Task: estimate the r²SCAN result for SrAgSCl (P4/nmm).
Answer: average volume per atom 23 Å³ per atom